harmonic transition-state theory on optB88-vdW//rev-vdW-DF2 gives the reaction Rh(C2H4)(Cp)* → Rh(C2H4)* + (Cp)* on Rh(100) (remark: the same calculation in rev-vdW-DF2 missed its lab check on barriers; the barrier may be far too high, as the path may not begin at the reactant's lowest pose) a log10 of the backward rate constant in s⁻¹ (300 °C, per site at unit coverages) of 3.6. harmonic transition-state theory on rev-vdW-DF2 predicts that the cleavage of Si3H8* into SiH3SiH2SiH2* and H* on the (100) face of Co/Si-terminated CoSi predosed with 3.2 Me-amd per square nanometre (1.56 nm² cell, Me-amd: N,N'-dimethylacetamidinate) (remark: this method missed its lab check on clean surfaces' barriers; the layer rearranges into a lower form than its reference; the layer has a lower arrangement that the search missed) has a log10 of the backward rate constant in s⁻¹ (300 °C, per site at unit coverages) of 6.0. harmonic transition-state theory on optB88-vdW//rev-vdW-DF2 predicts that Me-amd* + SiI3* formation from SiI3N(C(CH3)(NCH3))(CH3)* on (110)-oriented, Co/Si-terminated CoSi2 (Me-amd: N,N'-dimethylacetamidinate) (remark: the same calculation in rev-vdW-DF2 missed its lab check on barriers; the saddle is mainly another motion than the bond's breaking; further bonds break past the saddle) has a log10 of the backward rate constant in s⁻¹ (300 °C, per site at unit coverages) of -8.6 and a log10 of the reaction probability per collision from the gas (300 °C) of -1.4. harmonic transition-state theory on rev-vdW-DF2 gives the reaction AlH(CH3)2* → AlH(CH3)* + CH3* on Al/Ni-terminated NiAl(110) precovered with 3.0 (EtCp) per nm² (1.64 nm² cell) (remark: this method missed its lab check on clean surfaces' barriers; an adsorbed state may be short-lived; the saddle has no imaginary mode on a rigid slab) a log10 of the backward rate constant in s⁻¹ (300 °C, per site at unit coverages) of 10.1. harmonic transition-state theory on r2SCAN+rVV10//rev-vdW-DF2 predicts that the elementary step SiH2I2* → SiHI2* + H* on the Si termination of tetragonal WSi2(112) at 12.9 nm⁻² O precoverage (1.24 nm² cell) (remark: the same calculation in rev-vdW-DF2 missed its lab check on clean surfaces' barriers; the surface itself rearranges; may include a further rebuilding of the surface) has a log10 of the backward rate constant in s⁻¹ (300 °C, per site at unit coverages) of -1.5 and a log10 of the reaction probability per collision from the gas (300 °C, if the layer doesn't block it) of -8.3. harmonic transition-state theory on RPBE//rev-vdW-DF2 predicts that the reaction SiBr2N(CH3)2* → N(CH3)2* + SiBr2* on Si-terminated HfSi(210) (axes b < c < a) (remark: the barrier may be far too high, as the path may not begin at the reactant's lowest pose) has a log10 of the backward rate constant in s⁻¹ (300 °C, per site at unit coverages) of -1.1. harmonic transition-state theory on r2SCAN+rVV10//rev-vdW-DF2 gives the surface reaction Si3H8* → SiH3SiHSiH3* + H* over IrSi(011), Si-terminated, axes b < a < c, with a preadsorbed Cl density of 8.9 per nm² (1.57 nm² cell) (remark: the same calculation in rev-vdW-DF2 missed its lab check on clean surfaces' barriers; the layer rearranges into a higher form than its reference, and a lower one may exist) a log10 of the backward rate constant in s⁻¹ (300 °C, per site at unit coverages) of -2.9. harmonic transition-state theory on optB88-vdW//rev-vdW-DF2 predicts that the reaction AlH2(EtCp)* → AlH2* + (EtCp)* on Al/Ru-terminated RuAl(110) (remark: the same calculation in rev-vdW-DF2 missed its lab check on barriers; close to its periodic image, so may depend on the cell's size; the barrier may be too low, as DFT didn't follow the whole path) has a log10 of the backward rate constant in s⁻¹ (300 °C, per site at unit coverages) of 2.8 and a log10 of the reaction probability per collision from the gas (300 °C) of 0.0.